First-principles data

With DFT-LDA, we obtain for BaSrRhH5 (Imm2, No. 44) ([100] axis strained uniaxially by -2.4%) a theoretical energy band gap of 0.48 eV.

With GGA-PBEsol, we obtain for WCo (Pmma, No. 51) an average DOS within approximately ±0.2 eV of the Fermi level of 0.831 states/eV per atom, an average Fermi velocity of 4.012 10⁵ m/s, a polycrystalline shear modulus in the Voigt-Reuss-Hill approximation of 109.3 GPa, a Young's modulus E in the Hill approximation of 293.2 GPa, an isotropic Poisson ratio (VRH) of 0.341 and a polycrystalline longitudinal elastic wave velocity v_l of 5.346 km s⁻¹.

Calculations on Bi2Sb2O3 (R-3m) with r²SCAN+D3(BJ) yield a cell volume per atom of 20.7 Å^3/atom.

Calculations on TiGe2O6 (P-31m) with HSE06 hybrid DFT yield a theoretical minimum direct band gap of 4.123 eV.

Calculations on N (C2/m) (at 1 GPa) with HLE16 yield a m_e* of 2.56 m₀.

Calculations on ordered V2Al0.5Ga0.5 (Cmmm, No. 65) with r2SCAN meta-GGA yield a formation energy per atom of -0.23 eV atom⁻¹.

Calculations on PdAuSn6 (R-3, No. 148) (at the lattice parameters of NiAuSn6) with HISS yield a theoretical energy band gap of 0.00 eV.

Calculations on SnCdTeSe (P4/mmm, No. 123) with r2SCAN meta-GGA yield an a of 4.316 Å, a lattice constant c of 5.929 Å, a ρ of 6.580 g/cm^3, an average nearest-neighbor distance of 2.965 Å, a minimum first-shell distance around Cd of 2.965 Å and a longest center-to-vertex distance in the Cd coordination polyhedron of 3.052 Å.

With r²SCAN+D3(BJ), we obtain for TiSnPtSe6 (P3m1) a formation energy per atom of -0.71 eV atom⁻¹.

As measured, FeTa2O6 (P42/mnm) has an ordered moment of 4.08 μB (for Fe). With PBEsol+U, we obtain for FeTa2O6 (P42/mnm) a largest local magnetic moment (spin contribution) of 3.665 μ_B.

Calculations on KBaP (F-43m, No. 216) with SOGGA yield a m_e* of 0.26 m₀.

With r2SCAN meta-GGA, we obtain for ordered ZnS0.625Se0.25Te0.125 (P3m1, No. 156) ((0001) in-plane biaxial strain of +1.5%) a lattice strain perpendicular to the (0001) planes of -0.880 %.

With HSE12s, we obtain for ordered Mg0.25Zn0.75S0.5Se0.5 (Pmm2, No. 25) (at the lattice parameters of CdZn3S2Se2) a theoretical energy band gap of 2.88 eV.

With r2SCAN meta-GGA, we obtain for cubic Laves phase YCo2 (remark: without LO-TO splitting) a highest Γ-point phonon frequency of 245 cm⁻¹.

Calculations on AgZnIn2 (R-3m) (+2.4% biaxial strain in the (0001) plane, other dimensions held) with DFT-LDA (remark: doubtful) yield an average Fermi velocity of 9.446 10⁵ m/s.

With GGA-PBEsol, we obtain for TaV2C2 (R-3m, No. 166) an average DOS within approximately ±0.2 eV of the Fermi level of 0.529 states/eV per atom.

With rev-vdW-DF2, we obtain for Hf4ZrS10 (P-3m1) an a of 3.621 Å, a lattice constant c of 29.11 Å, a ρ of 5.655 g/cm^3 and an average nearest-neighbor distance of 2.547 Å.

With PET-OMat-S (machine-learned potential), we obtain for Y3Ru2In (P4/mmm, No. 123) an elastic modulus C44 of 35.43 GPa, an isotropic Poisson ratio (VRH) of 0.299, a polycrystalline longitudinal elastic wave velocity v_l of 4.291 km s⁻¹, a polycrystalline shear wave velocity of 2.297 km s⁻¹ and a Debye temperature (elastic) of 271.8 K.

Calculations on SrPtZn4 (P-6m2, No. 187) with HSE06 hybrid DFT (remark: doubtful: it includes the strain energy of another functional's geometry) yield a formation energy per atom of -0.42 eV atom⁻¹.

Calculations on Lu2Si2O7 (Fd-3m, No. 227) with GGA-PBEsol (remark: without LO-TO splitting) yield a highest Γ-point phonon frequency of 788 cm⁻¹.

With r2SCAN meta-GGA, we obtain for Cs2PdF3I (Amm2, No. 38) (remark: doubtful) a m_e* of 1.39 m₀.

With rVV10, we obtain for C5H10N2Te2 (C2/c, No. 15) a theoretical minimum direct band gap of 1.145 eV.

With GGA-PBEsol, we obtain for Ta2Se (C2/m, No. 12) a formation energy per atom of -0.46 eV atom⁻¹.

Calculations on RbKNaAgF6 (F-43m) with GGA-PBEsol yield a formation energy per atom of -2.09 eV atom⁻¹.